- cubic MgAu2In [Fm-3m]: r²SCAN mean Bader atomic volume of magnesium 5.9 Å3, mean Bader atomic volume of gold 25.7 Å3, mean Bader atomic volume of indium 17.3 Å3
- NiMn3O8 [R-3m]: r²SCAN+U+rVV10 electron band mass 1.20 mₑ
- orthorhombic Ba3Zn3Ge2 [Cmcm]: r²SCAN mean Bader effective charge Q_B of Ba 1.20 e, mean Bader effective charge Q_B of Zn -0.38 e, mean Bader effective charge Q_B of Ge -1.23 e
- tetragonal CrRu5Ga4 [P4/mmm]: r²SCAN minimum ruthenium–gallium bond distance d_min 2.57 Å, minimum chromium–ruthenium bond distance d_min 2.58 Å